Computed values

Crystal; Symmetry; Case; Method; Remark; Principal component of A(¹⁷O) with the smallest absolute value [MHz]; Intermediate-magnitude principal value of the ¹⁷O hyperfine tensor [MHz]; Principal component of A(¹⁷O) with the largest absolute value [MHz]; Core-polarisation term of the isotropic ¹⁷O HFCC [MHz]
alpha-quartz silicon dioxide; -; (Al_Si + As_Si) complex, charge -1, spin 1/2, about C1 symmetry, nucleus: O with 2 Si at 1.62 Å, 4.19 Å from the atom with the most spin; DFT-HSE06; this charge is never the stable one; -1.36; -1.44; -8.74; 1.86
m-hafnium dioxide; -; V_O center, charge +1, spin 1/2, on the O site with 3 Hf at a mean 2.08 Å, about C1 symmetry, nucleus: O with 3 Hf at 2.05 to 2.11 Å, 3.65 Å from the atom with the most spin; DFT-HSE06; -; -6.98; -7.18; -16.1; 2.19
anatase titania; I4_1/amd; V_Ti center, charge -3, spin 1/2, about C2v symmetry, nucleus: O with 2 Ti at 1.98 Å, with the most spin; DFT-HSE06; this charge is never the stable one; 81.9; 83.8; -304; 112
zinc(II) oxide; -; Cr_Zn center, charge +2, spin 1, about C3v symmetry, nucleus: O with 4 Zn at 1.94 to 1.99 Å, 3.79 Å from the atom with the most spin, mean of 6 alike; DFT-HSE06; -; -0.24; -0.32; -0.90; 0.04